Computed values

[learned potential, on a structure that it relaxed and DFT didn't] Ti4N5 [I4/m], (001) surface: adsorption energy of H by a learned potential, on a structure that it relaxed and DFT didn't = -0.67 eV
[learned potential, on a structure that it relaxed and DFT didn't] Ta5Mo4Fe [P4/mmm], (110) surface, slab: large: adsorption energy of H by a learned potential, on a structure that it relaxed and DFT didn't = -0.93 eV, adsorption energy of OH by a learned potential, on a structure that it relaxed and DFT didn't = -1.743 eV, adsorption energy of H less that of OH by a learned potential, on a structure that it relaxed and DFT didn't = 0.81 eV
[learned potential, on a structure that it relaxed and DFT didn't] rock-salt ZrC [Fm-3m], (100) surface: adsorption energy of H by a learned potential, on a structure that it relaxed and DFT didn't = -0.67 eV, adsorption energy of Cl by a learned potential, on a structure that it relaxed and DFT didn't = -0.61 eV, adsorption energy of H less that of Cl by a learned potential, on a structure that it relaxed and DFT didn't = -0.06 eV
[learned potential, on a structure that it relaxed and DFT didn't] Ca2Rh3Si5 [C2/c], (001) surface: adsorption energy of H by a learned potential, on a structure that it relaxed and DFT didn't = -0.29 eV, adsorption energy of CO by a learned potential, on a structure that it relaxed and DFT didn't = -1.34 eV, adsorption energy of H less that of CO by a learned potential, on a structure that it relaxed and DFT didn't = 1.05 eV